Computed values

Within DFT (PBEsol), the (100) surface plane of MgMnGe (P4/nmm) (slab thickness = 7.7 Å) is found to have a computed band gap of 0.0 eV.
Within HSEsol, the (10-10) surface of Sc3AgIn2 (P-3m1) (8.5 Å film) is found to have a computed band gap of 0.0 eV.
Within HSE12, the (010) surface plane of Ga2AlAsSe3 (Cm) (slab thickness = 5.8 Å) (remark: doubtful: the cell's symmetry or starting geometry may have kept it from a lower structure) is found to have a computed band gap of 1.6 eV.
Mn3Fe3Co5Si5 (R3m) was studied in HSE06 hybrid DFT, where its computed band gap equals 0.0 eV.
Within GW (G0W0 from r²SCAN), Ba3Sr3Ta2N6 (Pm) is found to have a computed band gap of 1.8 eV.
Within rMS-RPBEl, the (11-20) surface plane of Mg2PtSn (P63/mmc) (slab thickness = 11.5 Å) is found to have a computed band gap of 0.0 eV.
The (001) surface plane of Au3Cu2 (Immm) (slab thickness = 15.0 Å) was studied in HSE06 hybrid DFT, where its computed band gap equals 0.0 eV.
Within r2SCAN meta-GGA, the (110) surface of Rb2SiF6 (Fm-3m) (11.9 Å film) is found to have a computed band gap of 7.7 eV.
The (11-20) surface plane of LaCrAs2 (R-3m) (slab thickness = 6.0 Å) was studied in HSE06 hybrid DFT, where its computed band gap equals 0.0 eV.
The (110) surface plane of LiC2HO2 (P-1) (slab thickness = 8.9 Å) was studied in HISS, where its computed band gap equals 5.4 eV.
Within MS1, the (010) surface plane of FrPbBi (Imm2) (slab thickness = 10.8 Å) is found to have a computed band gap of 0.5 eV.
Fe6Mn2Co (R-3) was studied in vdW-DF2, where its computed band gap equals 0.0 eV.
BaSrCaTcO6 (I-4) was studied in WC, where its computed band gap equals 0.0 eV.
Within HSE06 hybrid DFT, Ba4Cu8Te5Se3 (Pm) is found to have a computed band gap of 1.4 eV.
RbLuO2 (P63/mmc) was studied in HSE06 hybrid DFT, where its computed band gap equals 5.1 eV.
RbKMgSnTe4 (I222) was studied in DD-PBE0, where its computed band gap equals 1.9 eV.
K2MnH6 (Fm-3m) was studied in mTASK, where its computed band gap equals 4.9 eV.
Within r2SCAN meta-GGA, the (10-10) surface plane of IrCo4Pt (P-3m1) (slab thickness = 4.5 Å) is found to have a computed band gap of 0.0 eV.
A sheet of HfSe2 (R-3m) (1-layer slab) was studied in HSE06+D3, where its computed band gap equals 1.3 eV. In experiments on bulk HfSe2 (1T), the band gap is 1.1 eV (indirect).
Within r²SCAN+SOC, the (101) surface of MoPt (P4/mmm) (6.8 Å film) is found to have a computed band gap of 0.0 eV.
Within MVS, MoAlN2 (P3m1) is found to have a computed band gap of 0.0 eV.
Within HSE06 hybrid DFT, Ir4Rh (R-3m) is found to have a computed band gap of 0.0 eV.
Within HSEsol, the (110) surface of MgScCu2 (Fm-3m) (4.5 Å film) is found to have a computed band gap of 0.0 eV.
The (100) surface plane of CaAuCuGe2 (I-4m2) (slab thickness = 10.6 Å) was studied in HSE03, where its computed band gap equals 0.0 eV.
The (001) surface plane of Ru2Si (C2/m) (slab thickness = 10.8 Å) was studied in HSE06 hybrid DFT, where its computed band gap equals 0.0 eV.
Within HISS, the (101) surface plane of Nb3B2 (P4/mbm) (slab thickness = 8.7 Å) is found to have a computed band gap of 0.0 eV. Experimentally, bulk Nb3B2 (P4/mbm) has a band gap of 0 eV (metallic, no gap).
The (010) surface plane of α-RuP4 (slab thickness = 9.3 Å) was studied in HSEsol, where its computed band gap equals 1.0 eV. Measurements on bulk RuP4 (r, CdP4 type, P21/c) find a band gap of 0.38 eV (powder, 300 to 500 K, thermal gap, twice the resistivity activation energy, resistivity vs temperature).
Within HSE06 hybrid DFT, the (11-20) surface plane of CsNiBr3 (P63/mmc) (slab thickness = 14.8 Å) is found to have a computed band gap of 3.2 eV.
AuAlGeSe4 (C2) was studied in SCAN0, where its computed band gap equals 2.7 eV.
Within PBE0, Sn2SiGeO8 (I-4m2) is found to have a computed band gap of 4.4 eV.
Within HSE06 hybrid DFT, a (11-20) film of PdNi (thickness of about 8 Å, with substitution of the outermost Pd by Pt) is found to have a computed band gap of 0.0 eV.
Within DFT (PBEsol), Cu3AuIn5Sn3 (Cm) is found to have a computed band gap of 0.0 eV.